Simulation summary

diamond (carbon), Pd_C, charge 0, spin 1, about C3v symmetry, nucleus: C with 4 C at 1.52 to 1.55 Å, 3.87 Å from the atom with the most spin, mean of 3 alike by DD-PBE0 on HSE06 geometries => isotropic HFCC for ¹³C 9.97 MHz, dipolar part of the ¹³C hyperfine interaction, (A∥ − A_iso)/2 1.21 MHz, site spin magnetisation (Voronoi-cell integration) 0.018 electrons
the reaction Ti(N(CH3)2)2Cl2* → Ti(CH3NCH2)(N(CH3)2)Cl2* + H* on Si/Ti-terminated C54-TiSi2(131) (axes a < b < c) by harmonic transition-state theory on rev-vdW-DF2 (remark: this method missed its lab check on barriers; the barrier may be too low, as DFT didn't follow the whole path; it probably has a faster way to split) => log10 k_fwd (s⁻¹) at 200 °C 5.2, log10 k_fwd (s⁻¹) at 300 °C 6.7, log10 k_fwd (s⁻¹) at 400 °C 7.8, log10 of the reverse rate constant in s⁻¹ at 300 °C, per site at unit coverages 4.6, log10 of the reactive sticking coefficient at 300 °C 0.0
gaseous BH(AsH3), name: (arsine)hydridoboron by binary-encounter-Bethe (BEB) theory on G0W0 levels//ωB97X-D3(BJ) (remark: not checked against measurements; a ground state's spin is unsure; a species has a lower, rearranged form) => total ionization cross section at an incident electron energy of 8 eV 0.182 Å², total ionization cross section at an incident electron energy of 10 eV 0.873 Å², total ionization cross section at an incident electron energy of 12 eV 1.48 Å², total ionization cross section at an incident electron energy of 15 eV 2.53 Å², total ionization cross section at an incident electron energy of 20 eV 4.62 Å², total ionization cross section at an incident electron energy of 30 eV 7.11 Å²
self-trapped holes (a peroxide at charge +2) in amorphous Ga-Zn oxide (Ga:Zn = 1:2), location: within a few Å of O (VBM site), original bonds: Zn 1.94 Å, Zn 1.95 Å, Zn 1.99 Å, Zn 2.04 Å by HSE06 hybrid DFT (remark: a learned potential made the glass; not checked against measurements, and a related check on crystals missed; a single hole may be bound too weakly; one site in one model) => (+2/+1) double donor level below the conduction band 2.17 eV, (+1/0) donor level below the conduction band 2.55 eV, (+2/+1) double donor level above the valence band 0.60 eV, (+1/0) donor level above the valence band 0.22 eV
one adsorbed W atom on an Mo(211) substrate by r2SCAN+rVV10 (remark: the adatom is metastable, as it's lower once it enters or rearranges the surface; the slab's magnetism may be an artefact) => energy change on exchange with a surface atom -0.344 eV
intermediate 1 in the scission of the Ga-N bond of GaN (cluster model GaCl₂(H₂O)-NHGa(OH)₂(H₂O)) by the HF₂⁻ anion in an aqueous medium, 3 further explicit waters, etchant at 1 mol/L, a path on which the metal first binds the new group; at this point: with the bond whole and a new group other than water on the metal by B3LYP-D4/C-PCM => length of the Ga–N bond to the leaving group 1.983 angstrom, new-bond length d(Ga–F) 1.852 angstrom, bond angle between the newly attached and departing groups 125 °
SiO₂(101) surface (α-cristobalite) bearing 4.9 OH/nm² as single silanols, reaction O-V(NMe2)3* → O-V(NMe2)(NMeCH2)* + HNMe2 (hydrogen transfer between ligands; following O-H* + V(NMe2)4 → O-V(NMe2)3* + HNMe2; the grafted V is bonded to one O of the surface), 1.63 nm² surface cell by transition-state theory on ωB97M-V//r2SCAN+rVV10 with a CCSD(T) cluster correction (remark: not checked against measurements; the reference surface isn't in its lowest form) => common logarithm of the rate constant in s⁻¹ for going from the path's initial state over the barrier at 100 °C -10.1, common logarithm of the rate constant in s⁻¹ for going from the path's initial state over the barrier at 200 °C -5.3, common logarithm of the rate constant in s⁻¹ for going from the path's initial state over the barrier at 300 °C -2.2, common logarithm of the rate constant in s⁻¹ for going from the path's initial state over the barrier at 400 °C 0.0
hydroxyl-covered (0001) face of alpha-Al₂O₃ bearing 15.3 bridged OH groups per square nanometre, surface O atom (bonded to 2 Al, and to Al of the adsorbate; level with the adsorbate-free surface's top heavy atom) beside the adsorbed product of the step O-H* + AlMe2(OiPr) → O-AlMe(OiPr)* + CH4, at a coverage of 0.73/nm² by PBEsol ΔSCF on r2SCAN+rVV10 geometries (remark: its lab check passed, but had no case like this; the product may have lower forms) => BE(O 1s) relative to E_vac of the surface prior to adsorption (single-line experimental calibration) 534.01 eV, oxygen 1s core-electron binding energy shift (ΔCEBE) from the same level in the substrate -0.33 eV